Simulation summary

bare NiAl(110) was studied in r²SCAN+rVV10, where its work function Φ equals 4.9 eV. Within ωB97X-D3(BJ), gaseous Ge(dmamp)⁻ (triplet, rearranged, anion of: (1-dimethylamino-2-methyl-2-propoxo)germanium) is found to have a ZPE of 5.412 eV. TiP-type HfP in P63/mmc (r2SCAN structure) was studied in r2SCAN, where its a-axis ρ₀λ figure of merit in the constant-mean-free-path approximation equals 21.7 ×10⁻¹⁶ Ω m², its c-axis ρ₀λ figure of merit in the constant-mean-free-path approximation equals 37.6 ×10⁻¹⁶ Ω m² and its ρ×λ figure of merit (constant mean free path, from the isotropic average of the conductivity tensor) equals 25.3 ×10⁻¹⁶ Ω m². Substitutional Mg on the Al site in θ-Al2O3 (lowest-energy configuration for each charge state) was studied in HSE06 (remark: not checked against measurements), where its change in defect formation energy at -1.5% volumetric strain under hydrostatic deformation, charge state -1, Fermi level at the VBM equals 101 meV, its change in defect formation energy at +1.5% volumetric strain under hydrostatic deformation, charge state -1, Fermi level at the VBM equals -102 meV, its E_form(ε_biax = -2%) − E_form(ε_biax = 0), (001) plane, q = -1, EF = EV equals 218 meV, its E_form(ε_biax = +2%) − E_form(ε_biax = 0), (001) plane, q = -1, EF = EV equals -236 meV, its formation energy relative to the unstrained crystal at -1% strain under [100] uniaxial stress, charge -1, Fermi energy at the valence band edge equals 19 meV and its formation energy relative to the unstrained crystal at +1% strain under [100] uniaxial stress, charge -1, Fermi energy at the valence band edge equals -20 meV.